Simulation summary

According to PET-OMat-S (machine-learned potential), a neutral Zn vacancy (site 1 of 4) in YPd4Zn8 (C2/m) (26-atom cell, from the pure elements) has a formation energy E_f of 0.78 eV.
According to PBEsol, CdS2TeZn2 (P3m1, No. 156) (remark: doubtful: the gap is so narrow that the bands may be inverted) has a hole effective mass (harmonic mean over directions) of 0.186 m_e.
According to SOGGA, a neutral W antisite on the Ta site (site 1 of 2) in MoP3TaW (Pmm2, No. 25) (48 atoms/cell) has a density of states within about 0.4 eV of the Fermi energy of 0.383 states/eV per atom.
At the PET-OMat-S+D3(BJ) (machine-learned potential) level, the (010) facet of BiCuSe3Sr (P21/m, No. 11) (film thickness 6.1 Å) shows an E_surf of 0.79 J/m².